Calculated properties

Within r²SCAN ΔSCF on r²SCAN+rVV10 geometries, hydroxylated monoclinic (1̄11) HfO₂ with surface densities of 2.3 × 10¹⁴ cm⁻² terminal OH, 2.3 × 10¹⁴ cm⁻² bridging OH and 2.3 × 10¹⁴ cm⁻² H₂O (remark: its lab check passed, but had no case like this; its calibration, in a metal, may not carry over) is found to have a core-level Hf 4f7/2 binding energy (interior line, about 5 Å deep, from the vacuum level, calibrated to one measured line) of 20.85 eV.